Computed values

rhombohedral YHCl (space group R-3m, no. 166) was studied in r²SCAN+rVV10, where its ΔE_f equals -1.70 eV/atom.
rock-salt TiC (space group Fm-3m, no. 225) was studied in DFT (PBE), where its ΔE_f equals -0.83 eV/atom. In experiments on TiC (Fm-3m), the formation enthalpy is -184.1 kJ/mol, or -0.954 eV/atom (298.15 K, oxygen bomb calorimetry).